Computed values

Formula	Symmetry	expt.	Theory	ΔE_f [eV atom⁻¹]
ScPt2Ge	Pnma, no. 62	-	DFT (r2SCAN)	-1.01
NaTlTa2O6	R-3, no. 148	-	DFT (r2SCAN)	-2.66
Lu2HfH2O4	Imm2, no. 44	-	DFT (r2SCAN)	-2.86
CsTaN2	I-42d	-	HSEsol	-1.02
RbMgAs	P4/nmm, no. 129	-	r²SCAN+rVV10	-0.84
CaVO3	P4mm, no. 99	-	r²SCAN+U	-2.88
NiC6Bi2	R-3m, no. 166	-	r²SCAN+rVV10	0.07
K3NbO2(O2)2	P-42m, no. 111	-	DFT (r2SCAN)	-1.86
Mn3P	I-4, no. 82	-	DFT (r2SCAN)	-0.38
bismuth(I) iodide (BiI)	P2_1/m, no. 11	BiI (C2/m): formation enthalpy -13.33 kcal/mol (298 K)	r²SCAN+rVV10	-0.32
NaTlCl2	Cmcm, no. 63	-	r²SCAN+rVV10	-1.64
FeTeI	I212121	-	r²SCAN+rVV10	-0.07
CsLuS2	R-3m, no. 166	-	r²SCANh	-2.12
Cd3GaSb3	Pna2_1, no. 33	-	r²SCAN+rVV10	-0.02
CaAg4SnTe4	P-3m1, no. 164	-	HSEsol	-0.51
half-Heusler ScNiBi	F-43m, no. 216	-	DFT-PBE	-0.64